First-principles data

DFT (LDA) run on rhombohedral TiTa3C3 in R3m finished: energy of formation = -0.70 eV/atom
r2SCAN+rVV10 run on CdI2-type tin diselenide (remark: doubtful: it includes the strain energy of another functional's geometry) finished: energy of formation = -0.45 eV/atom; vs measured: formation enthalpy -121.34 kJ/mol